{"compound": "AgCdInSe3", "space_group": "Cm", "method": "r2SCAN+rVV10 shifted to the HSE06 gap", "calculated onset above band gap [eV]": 0.03, "onset of direct absorption at 10 per μm [eV]": 2.54, "direct absorption at 589 nm [per μm]": 8.2, "efficiency of an ideal solar cell 0.5 μm thick by direct absorption [%]": 22.7}
{"compound": "BaAg2SiSe2S2", "space_group": "C2", "method": "r2SCAN+rVV10", "formation energy [eV per atom]": -1.0}
{"compound": "Y2MnCo", "space_group": "R3m", "method": "r2SCAN+rVV10", "mean Bader basin volume (Y) [Å³]": 24.8, "mean Bader basin volume (Mn) [Å³]": 20.8, "mean Bader basin volume (Co) [Å³]": 22.6}
{"compound": "Sc5Mg2RuIr2", "space_group": "P4/mbm", "method": "r2SCAN", "absorption of a small sphere in water (400 to 700 nm) [μm²/μm³]": 17, "absorption of a small sphere in water (700 to 1350 nm) [μm²/μm³]": 5.3}
{"compound": "Rb2Zn5As4", "space_group": "Cmcm", "method": "r2SCAN shifted to the HSE06 gap", "refractive index at long wavelengths": 3.39, "electronic permittivity": 11.5, "refractive index at 589 nm": 4.28, "birefringence at long wavelengths": 0.093, "birefringence at 589 nm": 0.297, "onset of direct absorption at 1 per μm [eV]": 1.39}
{"compound": "Tl3Y2ScS6", "space_group": "C2/m", "method": "r2SCAN+rVV10", "band centre from the valence band top (filled shells, S 3p) [eV]": -2.71}
{"compound": "ScHf5", "space_group": "Cm", "method": "r2SCAN", "permittivity at 633 nm (ε1)": 7.0, "permittivity at 633 nm (ε2)": 22}
{"compound": "Ni2Zn3In", "space_group": "P6/mmm", "method": "r2SCAN", "electrons per atom (filled shells, In 5p)": 2.9, "band centre from the Fermi level (filled shells, In 5p) [eV]": -3.57}
{"compound": "Sc3Ga3Al2", "space_group": "Cmcm", "method": "r2SCAN", "remark": "metallic, and in good metals electrons carry most of the heat", "bulk over shear modulus": 1.70, "longitudinal sound speed [km/s]": 5.97, "transverse sound speed [km/s]": 3.43, "mean sound speed [km/s]": 3.81, "Debye temperature [K]": 428, "minimum lattice thermal conductivity [W/(m K)]": 1.0}
{"compound": "Sc3Se4", "space_group": "C2/m", "method": "r2SCAN", "elastic constant (C46) [GPa]": -4.6}
{"compound": "CuAsO4", "space_group": "C2/m", "method": "r2SCAN+rVV10 shifted to the HSE06 gap", "calculated onset above band gap [eV]": 0.44, "onset of direct absorption at 10 per μm [eV]": 2.72, "direct absorption at 589 nm [per μm]": 0.00, "efficiency of an ideal solar cell 0.5 μm thick by direct absorption [%]": 8.7}
{"compound": "PtC4O2N2H10Cl2", "space_group": "P-1", "method": "r2SCAN+rVV10", "bulk over shear modulus": 2.04, "longitudinal sound speed [km/s]": 2.91, "transverse sound speed [km/s]": 1.59, "mean sound speed [km/s]": 1.77, "Debye temperature [K]": 242, "minimum lattice thermal conductivity [W/(m K)]": 0.71}
{"compound": "La8Ni2C", "space_group": "C2/m", "method": "r2SCAN", "mean Bader basin volume (La) [Å³]": 32.5, "mean Bader basin volume (Ni) [Å³]": 27.3, "mean Bader basin volume (C) [Å³]": 18.5}
{"compound": "PtTe2", "space_group": "Pnma", "method": "r2SCAN+rVV10", "nearest neighbours (Pt–Te) [Å]": 2.69}
{"compound": "AgZn4Ga", "space_group": "F-43m", "method": "r2SCAN", "plasma frequency [eV]": 6.91, "rms Fermi velocity [×10⁵ m/s]": 11.1, "resistivity times mean free path [×10⁻¹⁶ Ω m²]": 11.9}
{"compound": "Sr3Pt8Au", "space_group": "R3m", "method": "r2SCAN", "states at Fermi level with spin-orbit coupling [per eV per atom]": 0.66}